DFT results

revPBE run on Ga3PAsSb in P3m1 finished: electronic density of states near the Fermi level (within about 0.4 eV) = 0.048 states/eV per atom
PBEsol run on (10-10) Sc2YN3 surface in P-3m1, slab thickness = 11.3 Å finished: average nearest-neighbor distance = 2.134 Å, height difference between the highest and lowest nuclei in the film = 9.774 Å, closest atom–atom distance = 1.987 Å
LDA run on ordered Mg0.5Zn0.5O in Cmmm finished: mean atomic volume = 12 Å³ per atom
PBE run on Zn4ZrP2As2 in P4/mmm finished: unit cell dimension a = 3.971 Å, lattice constant c = 11.49 Å
r2SCAN run on GaAl2N3 in P2, neutral H interstitial, 24-atom cell finished: largest host-atom relaxation distance = 0.323 Å
PBEsol run on (11-20) PbSnSeTe surface in R3m, slab thickness = 8.7 Å finished: valence band maximum below the vacuum level = 4.6 eV
revPBE+D3(BJ) run on (11-20) Ga2NAs surface in R3m, slab thickness = 7.3 Å (remark: doubtful: it includes the strain energy of another functional's geometry) finished: surface energy = 0.6 J m⁻²
rev-vdW-DF2 run on 2H-stannic sulfide, freestanding sheet, thickness 1 layer finished: conduction band minimum below the vacuum level = 5.4 eV [measured: SnS2 (P-3m1): electron affinity 4.16 eV (single crystal, 300 K, slight surface contamination, possible band bending, XPS and IPES)]
r2SCAN run on ordered Sr2AlTa0.5Nb0.5O6 in I4/mmm finished: theoretical density = 5.990 g cm⁻³, average nearest-neighbor distance = 2.083 Å, unit cell dimension a = 5.561 Å, lattice constant c = 15.60 Å, average bond length from Nb to its 6 closest atoms = 1.962 Å, average bond length from Ta to its 6 closest atoms = 1.964 Å
r2SCAN run on ordered Sn0.3125Ge0.6875 in Pmm2, substitutional Ga impurity at the Sn site (Ga_Sn) (site 1 of 3), 1-in-10 replacement finished: unit cell dimension a = 4.184 Å, b = 16.75 Å, lattice constant c = 5.953 Å, average bond length at the dopant site (4 nearest neighbors) = 2.480 Å, atomic volume change ΔΩ/Ω0 = -1.608 %
PBE+D3(BJ) run on WVS4 in Amm2, neutral S-site vacancy (v_S) (next to 3 V), (10-10)-oriented, in-plane biaxial strain of -3%, supercell size 24 atoms finished: electronic density of states near the Fermi level (within about 0.4 eV) = 0.245 states/eV per atom
PBE run on rock-salt KCl in Fm-3m finished: orientationally averaged electronic relative permittivity εr,∞ = 2.292, directionally averaged long-wavelength refractive index = 1.514, linear birefringence (e-ray index minus o-ray index) = 0.000 [measured: electronic permittivity 2.19 (square of refractive index), refractive index 1.49 (at 1064 nm)]
r2SCAN run on (11-20) BeZn2S3 surface in P3m1, slab thickness = 3.7 Å finished: average nearest-neighbor distance = 2.128 Å, height difference between the highest and lowest nuclei in the film = 2.315 Å, closest atom–atom distance = 2.004 Å
r2SCAN run on α-quartz SiO2 in P3221, (0001) surface, 18.4 Å film finished: conduction band minimum below the vacuum level = 4.6 eV [measured: SiO2 (amorphous): electron affinity 0.9 eV (300 K, approximate)]
r2SCAN run on calcite-type aluminium orthoborate finished: computed maximum bandgap in the neighbourhood of the Fermi energy = 6.848 eV, computed E_gap (HOMO-LUMO) = 6.848 eV
PBE run on (11-20) ordered AlP0.5As0.5 surface in P3m1, slab thickness = 7.9 Å finished: valence band maximum below the vacuum level = 5.8 eV